Computed values

formula	space group	case	theory	result
V4InAlC2	P-6m2	neutral In-on-Al antisite, 32-atom cell	DFT-PBEsol	density of states within about 0.4 eV of the Fermi energy 0.600 states/eV per atom
Cu<sub>2</sub>GeTi	P4/mmm	neutral C at an interstitial site (C<sub>i</sub>), 32-atom cell	r2SCAN+D3(BJ)-ATM	density of states within about 0.4 eV of the Fermi energy 0.457 states/eV per atom
Al<sub>4</sub>SrY	F-43m	-	MS1	density of states within about 0.4 eV of the Fermi energy 0.490 states/eV per atom
AlCu<sub>3</sub>	P3m1	-	hybrid DFT (HSE06)	density of states within about 0.4 eV of the Fermi energy 0.247 states/eV per atom
Ca2PtAu	Amm2	neutral Pt-on-Au antisite, 24-atom cell	DFT (r2SCAN)	density of states within about 0.4 eV of the Fermi energy 0.341 states/eV per atom
Y2ZnGa3	P3m1	neutral Y vacancy (site 1 of 2), 24-atom cell	hybrid DFT (HSE06)	density of states within about 0.4 eV of the Fermi energy 0.268 states/eV per atom
NiTeO	P4/nmm	-	DFT-PBEsol	density of states within about 0.4 eV of the Fermi energy 0.723 states/eV per atom
MoSe<sub>8</sub>Ta<sub>2</sub>W	P-6m2	-	optB88-vdW	density of states within about 0.4 eV of the Fermi energy 0.378 states/eV per atom
Al<sub>3</sub>Pt<sub>5</sub>	Pbam	-	mTASK	density of states within about 0.4 eV of the Fermi energy 0.254 states/eV per atom
BaGaPtSn<sub>2</sub>	I4mm	Sn-site Sb (Sb<sub>Sn</sub>), 10% Sb	DFT-PBEsol	density of states within about 0.4 eV of the Fermi energy 0.328 states/eV per atom
GeNZr<sub>3</sub>	Cmcm	Zr-site Hf (Hf<sub>Zr</sub>) (14-fold site), 1 in 18	optB88-vdW	density of states within about 0.4 eV of the Fermi energy 0.484 states/eV per atom
NaSbZn	P4/nmm	under -1.5% of biaxial strain in the (001) plane	DFT (LDA)	density of states within about 0.4 eV of the Fermi energy 0.115 states/eV per atom
Ni3Sn-type InNi<sub>3</sub>	-	In-site Al (Al<sub>In</sub>), 1 in 6	OFR2	density of states within about 0.4 eV of the Fermi energy 1.034 states/eV per atom; electron spin polarization in an energy window around E<sub>F</sub> -25.08 %; maximum local spin moment 0.219 Bohr magnetons
Nb<sub>4</sub>O<sub>12</sub>Sr<sub>3</sub>	Im-3	Nb-site Hf (Hf<sub>Nb</sub>), 1 in 8	DFT-PBEsol	density of states within about 0.4 eV of the Fermi energy 0.164 states/eV per atom
HfPt2Ni	P4/mmm	Ta substituting for Hf, 1 in 8	hybrid DFT (HSE06)	density of states within about 0.4 eV of the Fermi energy 0.348 states/eV per atom
Cu<sub>3</sub>MoSe<sub>4</sub>	P-43m	Se-site Cl (Cl<sub>Se</sub>), 1 in 16	BEEF-vdW	density of states within about 0.4 eV of the Fermi energy 0.713 states/eV per atom
HfSe<sub>2</sub>Te<sub>2</sub>Zr	P3m1	-	rVV10	density of states within about 0.4 eV of the Fermi energy 0.259 states/eV per atom
Al<sub>2</sub>MgZn<sub>2</sub>	I4/mmm	-	DFT-PBEsol	density of states within about 0.4 eV of the Fermi energy 0.315 states/eV per atom
Ba3CaNi	R-3m	Zn substituting for Ni, 1 in 7	hybrid DFT (HSE06)	density of states within about 0.4 eV of the Fermi energy 0.751 states/eV per atom
AuNb<sub>6</sub>Ni	Pm-3	neutral vacant Au site (Vac<sub>Au</sub>), 32-atom cell	vdW-DF-cx	density of states within about 0.4 eV of the Fermi energy 1.175 states/eV per atom
AgAu<sub>3</sub>	I4/mmm	Au-site In (In<sub>Au</sub>) (site 1 of 2), 1 in 24	DFT (r2SCAN)	density of states within about 0.4 eV of the Fermi energy 0.269 states/eV per atom
NiPtSi	P4/nmm	-	BEEF-vdW	density of states within about 0.4 eV of the Fermi energy 0.201 states/eV per atom
Cr<sub>4</sub>V<sub>3</sub>	R3m	-	hybrid DFT (HSE06)	density of states within about 0.4 eV of the Fermi energy 0.546 states/eV per atom
CoAgCu3	I4mm	Pt substituting for Cu (next to 4 Ag, 4 Co and 4 Cu), 1 in 15	DFT-PBEsol	density of states within about 0.4 eV of the Fermi energy 0.683 states/eV per atom; electron spin polarization in an energy window around E<sub>F</sub> -54.16 %; net μ<sub>spin</sub> per cell 8.404 Bohr magnetons; maximum local spin moment 1.672 Bohr magnetons
Ti3Cr2Si3	P63/mcm	V substituting for Ti, 1 in 12	v2-sregTM	density of states within about 0.4 eV of the Fermi energy 0.794 states/eV per atom
CrRu<sub>2</sub>Sn	R-3m	Sn-site Ga (Ga<sub>Sn</sub>), 1 in 8	DFT-PBEsol	density of states within about 0.4 eV of the Fermi energy 0.659 states/eV per atom; net μ<sub>spin</sub> per cell 0.000 Bohr magnetons; maximum local spin moment 2.292 Bohr magnetons
Al<sub>2</sub>Au<sub>3</sub>Ga	P2<sub>1</sub>/m	-	DFT (r2SCAN)	density of states within about 0.4 eV of the Fermi energy 0.257 states/eV per atom
TaNbMo2S8	Pmm2	Fe substituting for Nb, 1 in 4	HSEsol	density of states within about 0.4 eV of the Fermi energy 0.166 states/eV per atom
Ga<sub>5</sub>Rh<sub>3</sub>	P-1	Ga-site Ge (Ge<sub>Ga</sub>) (site 3 of 5), 1 in 20	DFT (r2SCAN)	density of states within about 0.4 eV of the Fermi energy 0.290 states/eV per atom
Si<sub>8</sub>TiV<sub>2</sub>Zr	P1	neutral vacant vanadium site (Va<sub>V</sub>) (10-fold site), 36-atom cell	r2SCAN+rVV10	density of states within about 0.4 eV of the Fermi energy 0.374 states/eV per atom
BiPt<sub>2</sub>Sn	P-6m2	neutral N at an interstitial site (N<sub>i</sub>), 32-atom cell	r2SCAN+D3(BJ)	density of states within about 0.4 eV of the Fermi energy 0.379 states/eV per atom
Ba2SnBiO6	Fm-3m	-	TPSS	density of states within about 0.4 eV of the Fermi energy 0.111 states/eV per atom